Computed values

BaPt2CuGa4 in R-3m by r²SCAN → CIE L* 79, a* -1, yellowness (b*) 17, C* 17
MgCu9In2 in R-3m by r²SCAN → CIE L* 86, a* 1, yellowness (b*) 2, C* 2